Ba3Co [Cmmm] / DFT (PBEsol) / V/N: 43.3 Å3/atom
rhombohedral ordered Sn₁.₅GeSi₀.₅N₄ [No. 160], +1% uniaxial strain along [1-100] / HSE06 hybrid DFT / V/N: 11.1 Å3/atom
rhombohedral CdHg₃Zn₃Te₇ [No. 160], -1.2% biaxial strain in the (0001) plane / r2SCAN meta-GGA / total energy per atom referenced to zero strain: 2.496 meV per atom / direction-averaged in-plane stress σ_ip (positive for tension): -0.991 GPa
TiVO4 [I41md], +2% uniaxial strain along [100], other dimensions held / r2SCAN meta-GGA / net spin moment: 0.17 Bohr magnetons per atom
Mn2OsSi [F-43m], on the lattice of Mn2FeSi / WC / net spin moment: 0.50 Bohr magnetons per atom
Eu2PBr [R-3m], +1% uniaxial strain along [11-20] / r2SCAN meta-GGA (remark: doubtful: the average over energy may be far from the value at the Fermi level itself, and can even change the other way) / average DOS within approximately ±0.2 eV of the Fermi level: 1.896 states/eV per atom
monoclinic CuInW₂S₈ [No. 15] / DFT (PBEsol) / average electron effective mass: 0.43 m0
rhombohedral In₄AlNSb₄ [No. 160] / rMS-RPBEl (remark: doubtful: it includes the strain energy of another functional's geometry) / ΔE_f: 0.22 eV atom⁻¹
cubic LaHf [No. 221] / DFT (PBEsol) / V/N: 26.3 Å3/atom
tetragonal CdIn₈ [No. 139] / AM05 (remark: doubtful: it includes the strain energy of another functional's geometry) / ΔE_f: 0.01 eV atom⁻¹
hexagonal ordered Fe₃Al₀.₅Ga₀.₅Si₂ [No. 191] / HSE06 hybrid DFT / net spin moment: 1.06 Bohr magnetons per atom
rhombohedral ordered In₀.₈Al₀.₂P₀.₈Sb₀.₂ [No. 160], +0.5% uniaxial strain along [0001] / DFT (PBEsol) / V/N: 26.1 Å3/atom
SnSi5C6 [R3], -1% uniaxial strain along [0001] / GFN1-xTB (tight binding) / V/N: 11.5 Å3/atom
tetragonal K₂LiScBr₆ [No. 87] / M06 / theoretical band gap E_g: 5.09 eV
tetragonal Nb₃In [No. 123] / DFT (PBEsol) / second-order elastic constant C33: 195.6 GPa / second-order elastic constant C44: 69.59 GPa / Poisson's ratio from the Hill-averaged bulk and shear moduli: 0.325 / aggregate compressional wave velocity V_P: 5.161 km s⁻¹ / speed of sound (shear waves, polycrystal): 2.629 km s⁻¹ / elastic-constant Debye temperature T_D: 332.6 K
monoclinic C₂H₁₂Ga₂N₂ [No. 14], +0.75% shear strain between [001] and [010] / DD-r2SCANH / theoretical lowest direct bandgap: 7.866 eV